r2SCAN on HSE06 geometries run on baddeleyite-type HfO2, W_Hf-S_O associate, charge 0, spin 1, on the O site with 3 Hf at a mean 2.08 Å, about C1 symmetry, nucleus: Hf with 7 O at 2.04 to 2.23 Å, 3.49 Å from the atom with the most spin (remark: hardly checked against measurements for such a metal; the isotropic part lacks core polarization) finished: isotropic ¹⁷⁷Hf hyperfine coupling a = 5.26 MHz, axial ¹⁷⁷Hf hyperfine coupling b (A∥ = a + 2b) = 0.25 MHz
DD-PBE0 on HSE06 geometries run on HfSiO4 (I41/amd), H_i-Y_Hf associate, charge -1, spin 1/2, about C1 symmetry, nucleus: Hf with 8 O at 2.09 to 2.33 Å, 4.07 Å from the atom with the most spin (remark: this charge is never the stable one; the isotropic part lacks core polarization) finished: isotropic ¹⁷⁷Hf hyperfine coupling a = 19.4 MHz, axial ¹⁷⁷Hf hyperfine coupling b (A∥ = a + 2b) = 1.53 MHz
HSE06 run on HfZrO4 (Pc), V_O-Ta_Hf associate, polar orthorhombic phase, Hf and Zr in alternate (001) planes, charge 0, spin 1/2, on the O site with 2 Hf and 2 Zr at a mean 2.19 Å, about C1 symmetry, nucleus: Hf with 7 O at 2.04 to 2.25 Å, 3.51 Å from the atom with the most spin (remark: hardly checked against measurements for such a metal; the isotropic part lacks core polarization) finished: isotropic ¹⁷⁷Hf hyperfine coupling a = 16.3 MHz, axial ¹⁷⁷Hf hyperfine coupling b (A∥ = a + 2b) = 0.56 MHz